First-principles data

r2SCAN on r2SCAN+rVV10 geometries run on bare β-Si3N4(0001), surface N atom (bonded to 2 Si, and to S of the adsorbate; 0.2 Å below the adsorbate-free surface's top heavy atom) beside reacted EtSH (split into C2H5S (on N and Si) and H (on Si)), coverage 0.67 per nm² (remark: the surface is metastable, as it has a lower form; other products may be lower) finished: Bader effective charge of nitrogen in the ground state = -1.89 e, Bader charge of N with the core hole (hole charge included) = -1.52 e
r²SCAN run on wurtzite AlN in P63mc, C on N's site next to a vacancy of Al, charge -2 finished: Bader charge of one N atom 4.1 Å from the defect center = -2.40 e